Calculated properties

Compound & System & Functional & Remark & Nearest-neighbour distance dNN of Y (neighbour: Te), charge -3 [angstrom] & off-center distance of the Y dopant, charge state -3 [angstrom] \\
\hline
2H-molybdenum ditelluride & Y at the Mo position (Y(Mo)) & DD-RSH-CAM & this charge state isn't settled & 2.90 & 0.00 \\